Calculated properties

When MnB2O4 (space group Pbcn, #60) is calculated with r2SCAN+U, the volume is 10.2 Å³ per atom.

When ScCoF6 (space group R-3, #148) is calculated with PBE0, the computed band gap is 4.93 eV.